First-principles data

acac* + NH3* → Hacac* + NH2* on Ir(111), Hacac: acetylacetone (enol), acac: acetylacetonate / harmonic transition-state theory on optB88-vdW//rev-vdW-DF2 (remark: the same calculation in rev-vdW-DF2 missed its lab check on barriers) / log₁₀(k1/s⁻¹), forward step, per site with θ = 1 for each adsorbed reactant, T = 200 °C 1.2 / log₁₀(k1/s⁻¹), forward step, per site with θ = 1 for each adsorbed reactant, T = 300 °C 3.0 / log₁₀(k1/s⁻¹), forward step, per site with θ = 1 for each adsorbed reactant, T = 400 °C 4.2 / log10 of the backward rate constant in site⁻¹ s⁻¹ at 300 °C and unit coverages 7.9
Ge cluster model GeH2(GeH3)-GeH3 undergoing Ge-Ge oxidation by peroxyacetic acid in water, 3 extra explicit waters, c(etchant) = 1 mol/L, oxidation in one step / ωB97M-V/C-PCM//B3LYP-D4 (remark: this method missed its lab check; B3LYP-D4 and ωB97M-V disagree, so the saddle may be misplaced; probably too high, as this functional overestimates saddles with a long O-O bond; ωB97M-V's barriers for Ge and SiGe are far above those from measured etch rates) / Gibbs energy of activation at 25 °C taken as the largest increase from the reactants or any preceding minimum 168.7 kJ mol⁻¹ / log10 of the Eyring rate constant per bond (s⁻¹) at 25 °C and 1 M etchant -16.8
clean Si(100)-p(2×2) surface with asymmetric dimers, N atom (bonded to 3 Si, and to Si of the surface) of intact adsorbed trisilylamine, adsorbate coverage of 0.85 per nm² / r2SCAN ΔSCF on r2SCAN+rVV10 geometries (remark: its lab check passed, but had no case like this; at best metastable, as a reacted form is lower) / N 1s XPS binding energy referred to the vacuum level of the surface before adsorption and calibrated to a single measured peak 404.20 eV
the gas-phase dissociative ionization e⁻ + SiH2=NH → SiH2 + NH⁺ + 2 e⁻, parent molecule: silanimine / ωB97M-V//ωB97X-D3(BJ) (remark: not checked against measurements; a ground state's spin is unsure) / thermochemical threshold Eth(0 K) 18.01 eV